Computed values

Crystal; Symmetry; Case; Theory; Remark; Result
bulk Ni; Fm-3m; etch reaction Ni(s) + 2 HCl(g) + 2 PMe3(g) → NiCl2(PMe3)2(g) + H2(g); r2SCAN+rVV10; another spin state is close in energy; overall ΔE per removed atom -2.29 eV
the gas-phase abstraction Pt(CH3)2(CO)2 + OH → Pt(CH2)(CH3)(CO)2 + H2O; -; -; PW6B95-D3(BJ)//ωB97X-D3(BJ); the same calculation in ωB97M-V missed its lab check on activation energies; enthalpy of activation at 298 K (doublet pathway, from separated reactants) -13.0 kJ mol⁻¹
amorphous gallium zinc oxide with an atomic Ga:Zn ratio of 1:5; -; "Zn atom (with a share of the trapped electrons; neighbours O at 2.03, 2.08 and 2.10 Å; nearest metal Zn at 2.44 Å; 1.54 Å from the defect) at an O vacancy (charge 0; the missing O was bonded to 4 Zn; nearest metals Zn at 1.5 Å, Zn at 1.7 Å, Zn at 2.4 Å, Zn at 2.9 Å and Zn at 3.0 Å)"; DFT-r2SCAN; "not checked against measurements; a learned potential made the glass; includes a lasting rearrangement of the glass; with the core hole its sign may differ"; "Zn 1s BE shift (initial state only) vs. mean Zn BE of the defect-free film 0.60 eV; initial-state contribution to the Zn 1s binding energy shift, referenced to the same atom with no defect present 0.56 eV"
transition state for diffusion of S into the N-terminated ε-TaN(10-11) surface; -; 1.2 S·nm⁻², surface ⇄ 2.15–4.3 Å subsurface, most stable sites; rev-vdW-DF2; the saddle leads to a state with a displaced host atom; "height of the sulfur atom over the uppermost atoms of the pristine surface -4.16 Å; d_min(S–Ta) 2.28 Å; d_min(S–N) 2.42 Å; net charge on sulfur (Bader partitioning) -0.80 e"
product complex of the gas-phase protolysis Ru(CH3)Cp(CO)2 + HCl → Ru(CH3)Cl(CO)2 + CpH; -; multiplicity = 1; PBE0-D3(BJ)//ωB97X-D3(BJ); not checked against measurements; enthalpy change from the free reactants at 298 K 36.3 kJ mol⁻¹
beta-silicon nitride; -; V(Si)–H(i) pair, μ_tot(q = -1) = 0 μB, μ_tot(q = -2) = 1 μB, q = -2 in a metastable atomic configuration; DFT-r2SCAN; one charge is never the lowest (negative U); "configuration coordinate displacement ΔQ for the -1/-2 transition 3.99 amu^½ Å; largest atom displacement on changing charge state, -1/-2 0.88 Å"
A-type lanthanum oxide; -; Zn(La) center, charge +1, spin 1, about Cs symmetry, nucleus: La with 7 O at 2.34 to 2.79 Å, 2.79 Å from the atom with the most spin, mean of 2 alike; PBEsol on HSE06 geometries; "a lower, rearranged state exists; the isotropic part lacks core polarization"; "isotropic HFCC for lanthanum-139 -4.25 MHz; ¹³⁹La dipolar hyperfine term A_dip (A∥ = A_iso + 2A_dip) -0.50 MHz"
hydroxylated monoclinic HfO2(-111), with 2.3 terminal OH, 2.3 bridging OH and 2.3 H2O per nm²; -; "C atom (in C12H33HfN4; bonded to 3 H and N; C-N 1.46 Å; one of 3 alike) of reacted Hf(NEtMe)4 (turned into C12H33HfN4 (with H from the slab, on Hf and O)), coverage 0.76 per nm²"; HSE06 ΔSCF on r2SCAN+rVV10 geometries; "not checked against measurements; other products may be lower"; C 1s binding-energy shift relative to gas-phase Hf(NEtMe)4 (C bonded to 3 H and N), averaged over 4 atoms of this kind -0.61 eV
gas-phase silylation Cu(iPr-amd) + SiH2Cl2 → Cu(SiHCl2) + HiPr-amd; -; HiPr-amd: N,N'-diisopropylacetamidine, iPr-amd: N,N'-diisopropylacetamidinate; PW6B95-D3(BJ)//ωB97X-D3(BJ); "not checked against measurements; the saddle lies below the separated products"; enthalpy of the singlet transition state relative to the separated reactants at 298 K -31.9 kJ mol⁻¹
Al(CH3)3(a) + MoCl5(a) → Al(CH3)3Cl(a) + MoCl4(a) on a Mo(111) surface; -; -; optB88-vdW//rev-vdW-DF2; this method puts whole depositions too far uphill; surface reaction energy ΔE, each adsorbate in its own cell 0.72 eV
the aqueous reaction SiH3(CH3) + H2O2 → SiH2(OH)(CH3) + H2O; -; undissociated molecules at 1 mol/L in pure water, no explicit solvent; DLPNO-CCSD(T)/CBS//B3LYP-D4 plus ωB97M-V/SMD solvation; checked against only a few measurements; ΔrG(25 °C) -434.9 kJ mol⁻¹
amorphous indium zinc oxide with an atomic In:Zn ratio of 1:3; -; "O atom (bonded to 3 In and 1 Zn; 2.78 Å from the defect) at interstitial H (charge -1; as a hydroxyl; nearest metals In at 2.4 Å, In at 2.5 Å, Zn at 2.6 Å, Zn at 2.8 Å and In at 3.0 Å)"; HSE06 on r2SCAN geometries; "such values missed their lab check; a learned potential made the glass; it may ionize in a larger cell; metals trap two of the electrons, and in HSE06 such forms are almost never as stable as charge +1"; nuclear quadrupole coupling constant C_Q of ¹⁷O 4.53 MHz
Mg-W co-doped h-BN-like GaN (12.5% Mg, 4.17% W of cation sites), constrained to be planar; -; fully relaxed Ga40Mg6W2N48 supercell, one special quasi-random structure; DFT-r2SCAN; not checked against measurements; relative energy with respect to the wurtzite phase 342.4 meV per formula unit
cubic BN (F-43m) doped with Ge on 1.56% of the N sites (1.3×10²¹ cm⁻³); -; regular array of uncharged dopant atoms, r2SCAN-optimized cell of the undoped host, site point group 3m, spin-orbit effects omitted; DFT-r2SCAN; "not checked against measurements; another form is close in energy, and other methods may prefer it"; "energy of the lowest majority-spin VBM-derived level relative to the undoped VBM -0.185 eV; share of the majority-spin VBM spectral weight carried by the lowest split level 84 %; doping-induced valence-band-edge shift ΔEv for the second-lowest split component (majority spin) 1.763 eV; spectral weight of the second-lowest VBM-derived level (majority spin) 8 %"
GaMe3 adsorbed on fluorinated bixbyite Y2O3(111), with 9.3 F per nm²; -; adsorbed without dissociation, 0.52/nm²; r2SCAN+rVV10; one of several forms of this termination; "shortest C(adsorbate)-Y(surface) bond length 2.89 Å; shortest Ga(adsorbate)-O(surface) bond length 1.99 Å; maximum change in Ga–C bond length upon adsorption 0.068 Å"
the reaction ZrCp2Cl* + Al(CH3)3Cl* → Zr(CH3)Cp2Cl* + Al(CH3)2Cl* on Al-terminated D023-ZrAl3(110); -; -; harmonic transition-state theory on optB88-vdW//rev-vdW-DF2; "the same calculation in rev-vdW-DF2 missed its lab check on barriers; only an estimate, as no saddle converged"; log₁₀(k_−1/s⁻¹), reverse step, per site with θ = 1 for each reacting adsorbate, T = 300 °C 3.6